DFT results

r2SCAN meta-GGA predicts that a (001) slab of Hf8RuTe6 in Pmmn has a WF of 3.6 eV.
r2SCAN meta-GGA predicts that the (201) surface of Hf2InGa2 in P4/mbm has a WF of 4.4 eV.